Computed values

We ran r2SCAN shifted to the HSE06 gap on KNa2AlO3 (Pnma) and found that its refractive index along the a axis at 589 nm is 1.60, its index of refraction along b at a wavelength of 589 nm is 1.61 and its refractive index along the c axis at 589 nm is 1.61.